{"compound": "(2×1)-reconstructed Si(100) surface with each dimer capped by one NH2 and one H and all NH2 on the same side of the row", "system": "band of the antisymmetric N-H stretch of NH2 bonded to Si (4 modes per cell) at the reacting site before the step N-H* + MoO2Cl2 → N-MoO2Cl* + HCl, slab model with a cell area of 1.2 nm²", "method": "r²SCAN+rVV10", "mean length of the bonds involved in the stretch [Å]": 1.013, "longitudinal interatomic force constant (Cartesian IFC) of the bond [eV/Å²]": 41.3}
{"compound": "a-SiO2 (4.1 OH/nm²)", "system": "band of the O-H stretch of hydrogen-bonded OH bonded to Si (the higher in wavenumber of 2 such; one mode per cell) at the reacting site before the step O-H* + O-SiCl3* → (O)2SiCl2* + HCl (earlier: SiCl4 binds at O-H and loses Cl as HCl), slab model with a cell area of 1.5 nm²", "method": "r²SCAN+rVV10", "remark": "one small patch, and a learned potential made the glass", "mean length of the bonds involved in the stretch [Å]": 0.965, "longitudinal interatomic force constant (Cartesian IFC) of the bond [eV/Å²]": 47.7, "H···O hydrogen-bond length [Å]": 2.10}